DFT results

HSE06 predicts that cubic ordered Zn0.25Hg0.75S in P-43m has a theoretical Eg (direct) of 1.033 eV.
HSE06+D3(BJ) predicts that monoclinic C5H5BO4 in P2_1/c (+2.4% biaxial strain parallel to (001), zero out-of-plane strain) has a theoretical Eg (direct) of 3.786 eV and a harmonic average of the effective mass of holes over crystal directions of 2.859 mₑ.